Calculated properties

We ran r²SCAN on CsK2I3 (P-3m1) and found that its volume is 49.1 Å³/atom.